{"formula": "HgSi2O5", "sg": "P2_1/c", "xc": "r²SCAN0", "calculated least direct gap [eV]": 6.49, "density [g/cm³]": 4.44, "energy above competing phases [meV/atom]": 22}
{"formula": "α-BiB3O6", "sg": "C2", "experimental value": "density 5.033 g/cm³ (α, single crystal)", "xc": "DFT-HSE06", "calculated least direct gap [eV]": 5.80, "density [g/cm³]": 4.72, "energy above competing phases [meV/atom]": -3}
{"formula": "CaSiN2", "sg": "Pna21", "experimental value": "CaSiN2 (orthorhombic, Pbca): optical gap 4.16 eV (powder, diffuse reflection spectrum)", "xc": "DFT-HSE06", "calculated least direct gap [eV]": 4.89}
{"formula": "PbPt2S3", "sg": "P41212", "xc": "DFT-HSE06", "calculated least direct gap [eV]": 1.99}
{"formula": "HfAl5Tl4CsGe4O20", "sg": "P-4", "xc": "DFT-HSE06", "calculated least direct gap [eV]": 4.77, "density [g/cm³]": 4.60, "energy above competing phases [meV/atom]": 38}
{"formula": "Rb2BrCl5", "sg": "R-3m", "xc": "DFT-HSE06", "calculated least direct gap [eV]": 3.73, "calculated band gap with spin-orbit coupling [eV]": 3.50}
{"formula": "CaGeN2", "sg": "P4_12_12", "xc": "DFT-HSE06", "calculated least direct gap [eV]": 4.07, "calculated band gap with spin-orbit coupling [eV]": 4.07}
{"formula": "BeS (beryllium sulfide)", "sg": "P6_3mc", "xc": "DFT-HSE06", "calculated least direct gap [eV]": 5.73}
{"formula": "TiPoO4", "sg": "C2/c", "xc": "r²SCANh", "calculated least direct gap [eV]": 3.63, "calculated band gap with spin-orbit coupling [eV]": 2.98, "density [g/cm³]": 7.56, "energy above competing phases [meV/atom]": 21}
{"formula": "Li4O3", "sg": "P-6m2", "xc": "DFT-HSE06", "calculated least direct gap [eV]": 4.83}
{"formula": "Zr2RhPtCuSn2", "sg": "R3m", "xc": "DFT-HSE06", "calculated least direct gap [eV]": 0.92}
{"formula": "Cs2Cd3Te4", "sg": "Ibam", "experimental value": "band gap 2.45 eV (single crystal, direct, undoped)", "xc": "DFT-HSE06", "calculated least direct gap [eV]": 2.45}